| compound | symmetry | functional | result |
|---|---|---|---|
| triclinic CsPdS$_{2}$O$_{8}$ | #2 | DFT (r2SCAN) | field gradient Vzz (Cs) -3.67 ×10²¹ V/m²; field gradient's asymmetry (Cs) 0.93; quadrupole coupling size (Cs) 0.304 MHz; highest NQR line (Cs) 0.059 MHz; field gradient Vzz (S) -4.36 ×10²¹ V/m²; field gradient's asymmetry (S) 0.91 |
| orthorhombic PbKBrF$_{2}$ | #63 | DFT (r2SCAN) | field gradient Vzz (Br) 0.80 ×10²¹ V/m²; field gradient's asymmetry (Br) 0.27; quadrupole coupling size (Br) 5.97 MHz; highest NQR line (Br) 3.02 MHz; field gradient Vzz (F) 4.84 ×10²¹ V/m²; field gradient's asymmetry (F) 0.61 |
| trigonal Sn$_{2}$GeSe$_{3}$ | #156 | r²SCAN+rVV10 | nearest neighbours (Ge–Se) 2.72 Å; nearest neighbours (Sn–Se) 2.84 Å |
| trigonal PuCs$_{2}$F$_{6}$ | #164 | r²SCAN+U | volume 20.8 Å³ per atom |
| rhombohedral Pa$_{2}$O$_{4}$F | #166 | DFT (r2SCAN) | formation energy -3.90 eV per atom |
| SrPt3Ag2 | P6/mmm | DFT (r2SCAN) | shear modulus 56.2 GPa; Young's modulus 148 GPa; Poisson ratio 0.31; density 12.6 g/cm³; hydrostatic bulk modulus 131 GPa; universal anisotropy index 0.25 |
| rhombohedral Zn$_{2}$Au$_{2}$Mg$_{2}$Ca | #166 | DFT (r2SCAN) | interband ε2 (0.5 eV) 66; interband ε2 (0.75 eV) 31; interband ε2 (1 eV) 25; interband ε2 (1.25 eV) 24; interband ε2 (1.5 eV) 15; interband ε2 (2 eV) 6.7 |
| hexagonal GaRuU | #189 | DFT (r2SCAN) | site moments (U) 1.87 μB |
| tetragonal AgPtSr$_{2}$ | #123 | DFT (r2SCAN) | states at Fermi level with spin-orbit coupling 0.52 per eV per atom |
| Cs3CrO4 | C2 | r²SCAN+U | field gradient Vzz (Cr) 8.99 ×10²¹ V/m²; field gradient's asymmetry (Cr) 0.21; quadrupole coupling size (Cr) 32.6 MHz; highest NQR line (Cr) 16.4 MHz |
| monoclinic AlGa$_{4}$Mg | #12 | DFT (r2SCAN) | wavelength (dip in reflectance) 650 nm; reflectance (dip in reflectance) 81 % |
| monoclinic RuCoNb | #12 | DFT (r2SCAN) | nearest neighbours (Co–Ru) 2.59 Å; nearest neighbours (Nb–Co) 2.59 Å; nearest neighbours (Nb–Ru) 2.66 Å |